* Cs4Bi3SbN4 (Cm): r2SCAN volume 37.7 Å³/atom
* La4Pb3SiO4 (I4mm): PBEsol volume 22.6 Å³/atom
* LaInSe2 (R3m): PBEsol volume 30.5 Å³/atom
* SrZnOTe (P63mc): PBEsol volume 22.9 Å³/atom